Formula	System	Method	Remark	Result
clean m-HfO2(-111)	surface Hf atom (bonded to 6 O, and to N of the adsorbate; 0.9 Å below the adsorbate-free surface's top heavy atom; one of 3 alike) beside the adsorbed product of the step HfCp(NMe2)3 → Hf(C5H5)(NMe2)2* + NMe2*, coverage 0.76 per nm²	HSE06 ΔSCF on r2SCAN+rVV10 geometries	its lab check passed, but had no case like this; the product may have lower forms; less sure for a transition metal in a compound	Hf 4f7/2 relative binding energy (substrate line set to zero) -0.09 eV
bare CoSi2(111) slab whose topmost trilayer is Si–Co–Si	Hf atom (bonded to 4 N, and to 3 Co of the surface) of intact adsorbed Hf(NMe2)4, coverage 0.91 per nm²	r2SCAN ΔSCF on r2SCAN+rVV10 geometries	not checked against measurements; less sure for a transition metal in a compound	core-level Hf 4f7/2 binding-energy shift (relative to Hf bonded to 4 N in gaseous Hf(NMe2)4, after adding the adsorbate-free surface's work function) 0.90 eV; initial-state part of the Hf 4f7/2 shift (relative to Hf bonded to 4 N in gaseous Hf(NMe2)4, after adding the adsorbate-free surface's work function) 3.36 eV; final-state (screening) part of the Hf 4f7/2 shift (relative to Hf bonded to 4 N in gaseous Hf(NMe2)4, after adding the adsorbate-free surface's work function) -2.46 eV
gaseous dichlorobis(cyclopentadienyl)hafnium (HfCp2Cl2)	Hf atom (bonded to 2 Cl and 10 C), isolated molecule	HSE06 ΔSCF on r2SCAN+rVV10 geometries	its lab check passed, but lacked some of these elements; less sure for a transition metal in a compound	XPS chemical shift of Hf 4f7/2 vs. Hf bonded to 4 Cl in HfCl4(g) -2.19 eV
β-Si3N4(10-10) with 4.5 NH2 and 4.5 NH per nm²	Hf atom (bonded to 4 Cl, and to 2 N of the surface) of intact adsorbed HfCl4, coverage 0.76 per nm²	PBEsol ΔSCF on r2SCAN+rVV10 geometries	not checked against measurements; less sure for a transition metal in a compound	XPS chemical shift of Hf 4f7/2 vs. Hf bonded to 4 Cl in HfCl4(g) -3.20 eV
low-cristobalite SiO2 (101) facet terminated by single silanols at 4.9/nm²	Hf atom (in C12H15HfO; bonded to O and 10 C, and to O of the surface) of the adsorbed product of the step O-Hf(MeCp)2(OMe)* + H2O → O-Hf(MeCp)2(OH)* + MeOH (earlier: Hf(MeCp)2Me(OMe) binds at O-H and loses Me as CH4), coverage 0.61 per nm²	r2SCAN ΔSCF on r2SCAN+rVV10 geometries	not checked against measurements; the product may have lower forms; less sure for a transition metal in a compound	core-level Hf 4f7/2 binding-energy shift (relative to Hf bonded to O and 11 C in gaseous Hf(MeCp)2Me(OMe)) 1.12 eV; initial-state part of the Hf 4f7/2 shift (relative to Hf bonded to O and 11 C in gaseous Hf(MeCp)2Me(OMe)) 1.62 eV; final-state (screening) part of the Hf 4f7/2 shift (relative to Hf bonded to O and 11 C in gaseous Hf(MeCp)2Me(OMe)) -0.50 eV
4H-SiC(0001) surface with each topmost Si atom capped by one H atom	Hf atom (in C6H18HfN3; bonded to 3 N, and to Si of the surface) of the adsorbed product of the step Si-H* + Hf(NMe2)4 → Si-Hf(NMe2)3* + HNMe2, coverage 1.02 per nm²	HSE06 ΔSCF on r2SCAN+rVV10 geometries	not checked against measurements; the product may have lower forms; less sure for a transition metal in a compound	change in hafnium 4f7/2 binding energy from Hf bound to 4 N in tetrakis(dimethylamino)hafnium gas 0.38 eV